B11 TiAg [P4/nmm], (101) surface, 10.8 Å film; PBEsol; E<sub>surf</sub> 1.91 J/m^2
Co8Al [I4/mmm], (100) surface, 11.1 Å film; MEAM (force field); E<sub>surf</sub> 2.15 J/m^2
Na1 Rh1 S2 [P-3m1, #164], (11-20) surface plane, 9.0 Å film; MACE-MPA-0 (machine-learned potential); E<sub>surf</sub> 0.81 J/m^2
tetragonal CsO<sub>2</sub>, (001) surface plane, 7.1 Å film; PBEsol; E<sub>surf</sub> 0.11 J/m^2
S1 Sn1 [P2<sub>1</sub>2<sub>1</sub>2<sub>1</sub>, #19], (001) surface plane, 19.4 Å film; PBEsol; E<sub>surf</sub> 0.24 J/m^2
C1 Cu1 N2 [Cmcm, #63], (100) surface plane, 5.9 Å film; PBEsol (remark: doubtful: the cells may differ in a second way, such as a distortion that only some of them made, so their differences needn't come from the stated change); E<sub>surf</sub> 0.30 J/m^2
NiCu2Si [I-4m2], (100) surface, 5.4 Å film; r2SCAN+rVV10; E<sub>surf</sub> 2.09 J/m^2
Pd1 V4 [Fmmm, #69], (100) surface plane, 6.1 Å film; r2SCAN (remark: doubtful); E<sub>surf</sub> 2.21 J/m^2